Computed values

Calculations on BiIrS in P213 with r²SCAN+rVV10 yield a bulk modulus of 144 GPa.

With r²SCAN+rVV10, we obtain for InGeTe₃ in P3̄1m a bulk modulus of 27 GPa.

Calculations on Ni₇Mn₃Ge₂ in I4/mmm with r²SCAN yield a bulk modulus of 170 GPa.

With r²SCAN+rVV10, we obtain for BiCuSr in P6₃/mmc a bulk modulus of 49 GPa.